| crystal | space group | system | theory | d_min(F-Al) [Å] | d_min(F-Ta) [Å] | offset of the fluorine atom from the closest occupied aluminum site (perfect-crystal position) [Å] | distance from F to the nearest Ta vacancy [Å] |
|---|---|---|---|---|---|---|---|
| Ta2AlC | P63/mmc | F trapped at a vacancy of Ta, F next to 3 Al and 1 Ta | r²SCAN | 2.01 | 2.30 | 1.78 | 2.2 |